DFT results

With SCAN, we obtain for hexagonal Ag5Pt [No. 187] an electronic DOS in a window of about ±0.2 eV centered on the Fermi energy of 0.316 states/eV per atom.
With HISS, we obtain for hexagonal ZnRu3 [No. 187] (+2% biaxial (10-10) strain at constant perpendicular cell length) an electronic DOS in a window of about ±0.2 eV centered on the Fermi energy of 0.395 states/eV per atom, an average vF of 7.097 10⁵ m/s, an energy relative to the unstrained structure of 20.92 meV atom⁻¹ and an average in-plane stress (σxx + σyy)/2 (tensile > 0) of 11.91 GPa.
With hybrid DFT (HSE06), we obtain for trigonal Co2CaO6 [No. 162] (remark: doubtful: the cells may be in different spin or electronic states, so their differences needn't come from the stated change) an electronic DOS in a window of about ±0.2 eV centered on the Fermi energy of 0.136 states/eV per atom and a largest on-site spin moment of 1.056 Bohr magnetons.
With DFT (r2SCAN), we obtain for hexagonal Ir2Si [No. 189] (using the Pt2Si cell parameters) an electronic DOS in a window of about ±0.2 eV centered on the Fermi energy of 1.081 states/eV per atom.
Calculations on tetragonal Ru2CaGeAs [No. 107] (+1% biaxial (100) strain at constant perpendicular cell length) with hybrid DFT (HSE06) yield an electronic DOS in a window of about ±0.2 eV centered on the Fermi energy of 0.381 states/eV per atom, an energy relative to the unstrained structure of 2.885 meV atom⁻¹ and an average in-plane stress (σxx + σyy)/2 (tensile > 0) of 2.555 GPa.
Calculations on tetragonal Ru3Hf2Zr [No. 123] (using the ZrTi2Ru3 cell parameters) with r2SCAN+SOC yield an electronic DOS in a window of about ±0.2 eV centered on the Fermi energy of 0.216 states/eV per atom.
Calculations on hexagonal SnAg5 [No. 189] with r2SCAN+D3(BJ) yield an electronic DOS in a window of about ±0.2 eV centered on the Fermi energy of 0.302 states/eV per atom.
Calculations on monoclinic CdMg2 [No. 15] with hybrid DFT (HSE06) yield an electronic DOS in a window of about ±0.2 eV centered on the Fermi energy of 0.270 states/eV per atom.
Calculations on rhombohedral Zn3PtSr2 [No. 166] with DFT (PBEsol) yield an electronic DOS in a window of about ±0.2 eV centered on the Fermi energy of 0.579 states/eV per atom, a VRH shear modulus G of 26.64 GPa, a VRH-averaged elastic modulus E of 70.08 GPa, a c11 of 95.51 GPa, a c12 of 44.97 GPa and a c13 of 48.32 GPa.
Calculations on tetragonal GaAu2CaGe [No. 107] with SG4 yield an electronic DOS in a window of about ±0.2 eV centered on the Fermi energy of 0.394 states/eV per atom.
Calculations on orthorhombic MoHfC [No. 69] with optB88-vdW yield an electronic DOS in a window of about ±0.2 eV centered on the Fermi energy of 0.554 states/eV per atom.
Calculations on trigonal Al3Rh2Ni [No. 164] with DFT-LDA yield an electronic DOS in a window of about ±0.2 eV centered on the Fermi energy of 0.608 states/eV per atom.